rev-vdW-DF2 gives HfS2 in P-3m1 (1T polytype, in tension along [2-1-10], other stresses relaxed) (remark: the same calculation in r2SCAN+rVV10 missed its lab check; in r2SCAN+rVV10 an instability sets in before the peak) an ideal tensile strength σ_ideal at the first Cauchy stress maximum of 18.2 GPa.